Calculated properties

Si3H8* dissociation into SiH3SiH2* and SiH3* on the Ni/Si-terminated NiSi(111) surface by optB88-vdW//rev-vdW-DF2 (remark: not checked against measurements) -> ΔEr (each adsorbed species calculated separately) -1.42 eV
reaction Ta(CH3)3Cl2* + AlCl3* → Ta(CH3)3Cl* + AlCl4* on the Al-terminated Al3Ta(110) surface by harmonic transition-state theory on rev-vdW-DF2 (remark: this method missed its lab check on barriers; an adsorbed state has a lower form, perhaps behind a barrier; the barrier may be too low, as DFT didn't follow the whole path) -> lg(kf/s⁻¹) at 200 °C, site-normalised, unit coverages 6.2, lg(kf/s⁻¹) at 300 °C, site-normalised, unit coverages 7.1, lg(kf/s⁻¹) at 400 °C, site-normalised, unit coverages 7.7
amorphous SiO2 surface bearing 4.1 OH groups per nm², reaction [C2H3O2]* + HfCl4 → Cl* + [C2H3O2]HfCl3 at a full inhibitor layer of acetic acid (bound by AcOH + OH* → C2H3O2* + H2O; 3.4 per nm²), less one molecule per cell,, 1.45 nm² cell, gas at 10 Pa by transition-state theory on optB88-vdW//r2SCAN+rVV10 (remark: not checked against measurements; one patch of a glass that a learned potential made; the slab has a lower form; with estimated vibrations) -> log10(r_net / s⁻¹) per site at 150 °C, competing reactions neglected -3.8, log10(r_net / s⁻¹) per site at 250 °C, competing reactions neglected -2.1, log10(r_net / s⁻¹) per site at 350 °C, competing reactions neglected -1.9
AlN, Si_Al-Si_Al pair, in its lowest form at each charge by HSE06 (remark: the pair may not be bound; not checked against measurements) -> lowest diagonal component of the elastic dipole tensor in its principal axes, for charge state +2 and a Fermi level at the valence band edge (positive if it swells the crystal) -15.5 eV, intermediate principal component of the defect elastic dipole in charge state +2, Fermi energy at the valence-band maximum, positive for a defect that expands the host -15.3 eV, most positive principal value of the elastic dipole tensor for charge state +2, Fermi level pinned at the VBM (positive for an expansive defect) 3.8 eV
HCOOH adsorbed on Si(100)-(2×1), with one Cl on each dimer atom, coverage 0.85 per nm², intact by ωB97M-V//r2SCAN+rVV10 (remark: not checked against measurements; at best metastable, as a reacted form is lower in r2SCAN+rVV10) -> adsorbate binding energy Eb (more negative = stronger binding) -0.22 eV
isolated neutral Kr–Hg atom pair, lowest electronic state found, relative to the separate atoms by scalar-relativistic r2SCAN (remark: not checked against measurements) -> pair potential V(r) at r = 0.35 Å 9832.7 eV, pair potential V(r) at r = 0.4 Å 6790.4 eV, pair potential V(r) at r = 0.45 Å 4787.6 eV, pair potential V(r) at r = 0.5 Å 3406.6 eV, pair potential V(r) at r = 0.6 Å 1831.6 eV, pair potential V(r) at r = 0.7 Å 1068.5 eV
dissociation step *CH2C(O)CHC(C)O → *CH2C(O)CHCO + *C on the (0001) facet of Co by harmonic transition-state theory on r2SCAN+rVV10//rev-vdW-DF2 (remark: the same calculation in rev-vdW-DF2 missed its lab check on barriers; its magnetic state may differ from rev-vdW-DF2's) -> log10(kf/s⁻¹) at 200 °C -0.5, log10(kf/s⁻¹) at 300 °C 2.0, log10(kf/s⁻¹) at 400 °C 3.7, log10 of the site-normalized backward rate constant in s⁻¹ at unit coverages, 300 °C 8.1
dissociative electron attachment to gas-phase ZrH2F2 yielding ZrH2F⁻ + F by B2GP-PLYP-D3(BJ)//ωB97X-D3(BJ) (remark: not checked against measurements; a ground state's spin is unsure) -> thermodynamic threshold (T = 0 K) 6.24 eV
reaction in which the HF2⁻ anion, accompanied by the NH4⁺ cation, splits the Si–O bond of Si(CH3)(OH)2–OSiH3 (a cluster model of a low-permittivity organosilicate) in water, 3 further explicit waters, etchant at 1 mol/L, its parts already together, associative path by ωB97M-V/SMD//B3LYP-D4 (remark: this method missed its lab check) -> Gibbs free energy of association of the separated reactants into the reactant complex at 25 °C 25.0 kJ/mol, Gibbs free energy change at 25 °C from the separated reactants to transition state 1 (Si-F bond-forming step) 73.3 kJ/mol, free energy ΔG of the reaction intermediate referenced to infinitely separated reactants (adduct, 25 °C) 50.4 kJ/mol, ΔG(separated reactants → TS2) for Si–O bond cleavage with transfer of hydrogen at 25 °C 58.8 kJ/mol, Gibbs energy ΔG of the post-reactive complex relative to the reactants at infinite separation (25 °C) 6.6 kJ/mol
reaction SiH3N(CH3)2* → N(CH3)2* + SiH3* on Si-terminated MnP-type RhSi(011) (axes b < a < c) by harmonic transition-state theory on optB88-vdW//rev-vdW-DF2 (remark: the same calculation in rev-vdW-DF2 missed its lab check on barriers; it probably has a faster way to split) -> log10(kf/s⁻¹) at 200 °C 6.4, log10(kf/s⁻¹) at 300 °C 7.6, log10(kf/s⁻¹) at 400 °C 8.4, log10 of the site-normalized backward rate constant in s⁻¹ at unit coverages, 300 °C 3.9, log10 of the reaction probability per incident gas molecule at 300 °C 0.0
Ir(111)-(2×2) with 0.25 ML of O in fcc sites, Zn atom (in CH3Zn; bonded to C, and to 3 Ir of the surface) of reacted ZnMe2 (split into CH3Zn (on Ir) and CH3 (on Ir)), coverage 0.98 per nm² by PBEsol ΔSCF on r2SCAN+rVV10 geometries (remark: its lab check passed, but had no case like this; its calibration, in a metal, may not carry over; other products may be lower) -> Zn 2p3/2 core-electron binding energy (CEBE) from EF on a scale anchored to one measured line 1020.91 eV
antipolar Pbca HfO2 co-doped with 6.25% Y and 3.12% Ce on the cation sublattice and charge-compensated by 1.56% vacancies on the O sublattice, stress-free, one quasi-random Hf29Y2CeO63 cell by r2SCAN+rVV10 (remark: not checked against measurements) -> relative energy with respect to the ferroelectric Pca2_1 phase -10.7 meV per formula unit
a regular O atom near the interface of amorphous HfO2 on amorphous InGaZn4O7, 1.8 Å into the amorphous HfO2 from interface 2, total charge +1, reaction: O-H → H on another O, sought towards the channel's middle by r2SCAN + transition-state theory with a kT/h prefactor (remark: one path at one site in one model; not checked against measurements) -> log₁₀ of the forward reaction rate (s⁻¹) including zero-point energy at 125 °C 4.6, log₁₀ of the forward reaction rate (s⁻¹) including zero-point energy at 400 °C 8.2
CNH2 adsorbed on the Al/Ir-terminated IrAl(110) surface by rev-vdW-DF2 -> q_Bader(ads) -0.19 e, ΔWF on adsorption, 1.02 nm² per adsorbate -0.96 eV, highest-frequency harmonic mode of the adsorbate 3509 cm⁻¹
zinc-blende Si0.5Ge0.5 in #216, Cd_Si, an ordered alloy, net spin 1 μB at charge -1 and 0 μB at charge -2 by HSE06 (remark: from an extrapolated curve; such barriers missed their lab check, and real ones can be far lower) -> classical electron capture barrier at charge -1 from the configuration coordinate diagram 0.23 eV, classical hole capture barrier at charge -2 from the configuration coordinate diagram 1.59 eV
isolated neutral Ne–P atom pair, lowest electronic state found, head-on collision, by centre-of-mass energy by scalar-relativistic PBE0 (remark: not checked against measurements) -> distance of closest approach at 1000 eV 0.3494 Å, distance of closest approach at 3000 eV 0.2145 Å
amorphous multicomponent oxide with In, Ga and Zn cations in a mole ratio of 2:3:1, Ga atom (bonded to 5 O; to 4 O without the defect; 3.66 Å from the defect) at interstitial H (charge -1; as H on metal; nearest metals Ga at 1.6 Å, Zn at 1.7 Å, Ga at 2.5 Å, Ga at 3.0 Å and In at 3.0 Å) by r2SCAN (remark: such values missed their lab check; a learned potential made the glass; usually not the lowest form at this charge; includes a lasting rearrangement of the glass) -> C_Q(⁷¹Ga) 27.0 MHz, quadrupole asymmetry parameter η 0.54
Ru(0001) + 6.0 Cl nm⁻² (terrace), etch step *RuCl + *Cl → RuCl2(g) (the Ru is an adatom, and takes Cl from the terrace), 1.01 nm² cell by transition-state theory on r2SCAN+rVV10 (remark: not checked against measurements; the products lie above the transition state) -> log10[k(25 °C)/s⁻¹] for crossing the barrier 10.5, log10[k(250 °C)/s⁻¹] for crossing the barrier 11.5, log10[k(600 °C)/s⁻¹] for crossing the barrier 12.0
β-Si3N4(0001) with 6.0 NH2 and 6.0 NH per nm², etch step (*N)2(*NH)Si(SH) + H2O(g) → (*N)2(*NH)Si(OH) + H2S(g) (H2O replacing SH), 1.50 nm² cell by r2SCAN+rVV10 (remark: charges from the smooth valence density) -> net Bader charge on the Si atom involved in the reaction at the transition state 2.99 e, net Bader charge on the S atom involved in the reaction at the transition state -0.56 e, net Bader charge on the O atom involved in the reaction at the transition state -1.43 e, net Bader charge on the H atom involved in the reaction at the transition state 0.65 e
gas-phase insertion reaction of SiF2 with CuCl giving Cu(SiClF2) by r2SCAN-D4//ωB97X-D3(BJ) (remark: the same calculation in ωB97M-V missed its lab check on transition metals' reaction enthalpies) -> enthalpy of reaction at 298 K -207.1 kJ/mol
zinc-blende AlP, C_P, charge -1, no free-carrier scattering, 1e20 defects/cm³ by HSE06 (partly with r2SCAN force constants) + T-matrix and Boltzmann transport (remark: the same calculation in r2SCAN missed its lab check on dopants that give free carriers; the defect's scattering is probably a little low) -> lattice thermal conductivity κL at 200 K 113 W/m-K, lattice thermal conductivity κL at 400 K 53.3 W/m-K, lattice thermal conductivity κL at 600 K 35.5 W/m-K
bare W(110) versus amorphous Si3N4 with 4.3 NH2 and 4.3 NH per nm², initial uptake of Mo(C6H6)2 after the inhibitor acetylacetone (enol) (100 Pa; a full layer wherever it stays), precursor at 10 Pa by transition-state theory on optB88-vdW//r2SCAN+rVV10 (no better than guessing on published processes) (remark: r2SCAN+rVV10 missed its lab check on sticking probabilities; first steps on ideal surfaces, not a film's selectivity; one patch of a glass that a learned potential made; the slab has a lower form; this approach missed its lab check on selectivity; uptake on Si3N4 may be too low; uptake on W(110) is rough) -> base-10 logarithm of the uptake rate on W(110) relative to Si3N4 at 150 °C -5.4, base-10 logarithm of the uptake rate on W(110) relative to Si3N4 at 250 °C -4.6, base-10 logarithm of the uptake rate on W(110) relative to Si3N4 at 350 °C -4.0
gas-phase dissociative electron attachment e⁻ + Co(allyl)(CO)2 → Co(CO)2⁻ + allyl by r2SCAN-D4//ωB97X-D3(BJ) (remark: not checked against measurements; the double hybrid and the other functionals disagree; a ground state's spin is unsure) -> thermodynamic threshold (T = 0 K) 1.76 eV
gas-phase reaction MoCp(allyl)(CO)2 + NH3 → Mo(allyl)(NH2)(CO)2 + CpH by ωB97M-V//PBE0-D3(BJ) (remark: not checked against measurements) -> reaction enthalpy at 298 K 206.7 kJ/mol, Gibbs free energy change of the reaction at 298 K and 1 bar 194 kJ/mol, Gibbs free energy change of the reaction at 500 K and 1 bar 185 kJ/mol, Gibbs free energy change of the reaction at 700 K and 1 bar 175 kJ/mol